First-principles data

When ordered Hg0.25Zn0.75S0.5Se0.5 in Pm (+1% [100] uniaxial strain) is calculated with HSE, the calculated energy gap is 1.78 eV.

We ran HSE on GeSi5 in P3m1 (under an applied pressure of 0.5 GPa) and found that its calculated energy gap is 1.12 eV.

When Ca3Cd2P4 in C2/m is calculated with DFT-LDA, the calculated energy gap is 0.00 eV.

When AlNaS2 in R-3m is calculated with B1WC, the calculated energy gap is 2.03 eV.

When K3SeH in Pm-3m is calculated with HSE, the calculated energy gap is 3.85 eV.

When CaCN2 in P63/mmc is calculated with mBJ, the calculated energy gap is 5.08 eV.

We ran GGA-PBEsol on MgGe4O9 in C2 and found that its calculated energy gap is 2.65 eV.

We ran LMBJ on ordered Sn0.5Si0.5O2 in I-4 (under an applied pressure of 2.5 GPa) and found that its calculated energy gap is 6.01 eV.

We ran PBEsol+DMFT on Al4PtRh3 in Pmmm and found that its calculated energy gap is 0.00 eV.

When Na3TeF in Pm-3m (under an applied pressure of 6 GPa) is calculated with QSGW, the calculated energy gap is 5.68 eV.

We ran DD-r2SCANH on GaSnAgF6 in P312 (under an applied pressure of 20 GPa) and found that its calculated energy gap is 3.77 eV.

We ran r2SCANh on Cu2LuLaO2Se2 in P4mm (+2% biaxial strain parallel to (100)) and found that its calculated energy gap is 1.95 eV.